DFT results

crystal	symmetry	case	method	remark	result
RuPdP	P4/nmm	on the lattice of CoPdP	r²SCAN	-	DOS near E<sub>F</sub> (about ±0.2 eV) 0.652 states/eV per atom; polarization-averaged intraband plasma energy 4.995 eV; Drude plasma frequency for light polarized in the basal plane 5.587 eV; c-axis Drude plasma frequency 3.526 eV; mean ρ<sub>0</sub> × λ over crystal directions 8.986 10⁻¹⁶ Ω m²; basal-plane resistivity scaling figure of merit (ρ<sub>0λ</sub>) 7.495 10⁻¹⁶ Ω m²
Br<sub>4</sub>CsGeRb	I4mm, no. 107	+2% biaxial strain in the (110) plane	evGW0@r2SCAN	-	calculated smallest direct gap 2.480 eV
GeIrTa	F-43m, no. 216	+2% biaxial strain in the (110) plane	r²SCAN	without LO-TO splitting	maximum zone-center phonon frequency (no LO-TO splitting) 206 cm-1
alpha-Pt<sub>2</sub>Si	-	-	r²SCAN	without LO-TO splitting	maximum zone-center phonon frequency (no LO-TO splitting) 333 cm-1
Se<sub>3</sub>TeTiW	P3m1, no. 156	-4.5% biaxial strain in the (0001) plane	rVV10	-	DOS near E<sub>F</sub> (about ±0.4 eV) 0.449 states/eV per atom; strain energy 41.82 meV per atom; mean biaxial stress (tension positive) -6.625 GPa
As<sub>2</sub>Ga<sub>5</sub>P<sub>2</sub>Sb	R3m, no. 160	-	PBEsol	-	Hill-averaged shear modulus G<sub>H</sub> 40.39 GPa; E<sub>Hill</sub> 101.3 GPa; C11 127.2 GPa; C12 44.04 GPa; C13 33.71 GPa; C33 141.4 GPa
Al<sub>2</sub>Fe<sub>3</sub>Sn	P-3m1, no. 164	-	MACE-MPA-0 (machine-learned potential)	without LO-TO splitting	maximum zone-center phonon frequency (no LO-TO splitting) 279 cm-1
LuMgY	I4mm, no. 107	-	r2SCAN+rVV10	doubtful: the average over energy may be far from the value at the Fermi level itself, and can even change the other way	DOS near E<sub>F</sub> (about ±0.2 eV) 1.300 states/eV per atom; average v<sub>F</sub> 2.383 10⁵ m/s